Simulation summary

[DFT-r2SCAN] Pt5InP (P4/mmm): lowest optical phonon at the zone centre (negative if imaginary) = 56.13 cm⁻¹
[DFT-PBEsol] CdHg₂ZnTe₄ (P3m1): lowest optical phonon at the zone centre (negative if imaginary) = 18.57 cm⁻¹
[DFT-PBEsol] SrCaHf2N4 (P4mm), -0.8% biaxial strain in the (001) plane: lowest optical phonon at the zone centre (negative if imaginary) = -64.17 cm⁻¹, mean electronic relative permittivity = 6.811, long-wavelength refractive index (mean over directions) = 2.610, birefringence (extraordinary less ordinary index) = 0.011
[PET-OMAD-S+D3(BJ) (machine-learned potential)] YLu₂F₃Br₆ (C2/m): lowest optical phonon at the zone centre (negative if imaginary) = 32.87 cm⁻¹
[SevenNet-0 (machine-learned potential)] CoGa2Al6 (P-62m) (remark: doubtful: it relaxed to a cell whose proportions differ from the given one's by over 8%): lowest optical phonon at the zone centre (negative if imaginary) = 57.46 cm⁻¹
[DFT-r2SCAN] In₂SnPb (I-4m2), +1% uniaxial strain along [010]: lowest optical phonon at the zone centre (negative if imaginary) = 45.54 cm⁻¹
[DFT-PBEsol] CsKPdC₂ (P3m1), on the lattice of RbKPdC2: lowest optical phonon at the zone centre (negative if imaginary) = 39.54 cm⁻¹
[DFT-r2SCAN] Al2GaB2P5 (Cm), +4.5% uniaxial strain along [010]: lowest optical phonon at the zone centre (negative if imaginary) = 113.4 cm⁻¹